DFT results

When Na2LiSbS4 [#121] is calculated with DFT (r2SCAN), the high-frequency dielectric constant ε∞ is 4.62, the minimum optical vibrational frequency is 45 cm-1, the highest phonon frequency at Γ with the non-analytical term correction is 409 cm-1 and the in-phase vibration frequency of Na and its periodic replicas is 116 cm-1. We ran DFT (r2SCAN) on sodium tantalate (NaTaO3) [#160] and found that its high-frequency dielectric constant ε∞ is 4.53, its minimum optical vibrational frequency is 55 cm-1, its highest phonon frequency at Γ with the non-analytical term correction is 876 cm-1 and its in-phase vibration frequency of Na and its periodic replicas is 124 cm-1. We ran DFT (r2SCAN) on FLiBe (Li2BeF4) [#62] and found that its high-frequency dielectric constant ε∞ is 1.66. We ran DFT (r2SCAN) on Rb2TlLuF6 [#225] and found that its high-frequency dielectric constant ε∞ is 2.29, its lowest optical phonon frequency ω_opt(Γ) is -96 cm-1 and its highest phonon frequency at Γ with the non-analytical term correction is 516 cm-1.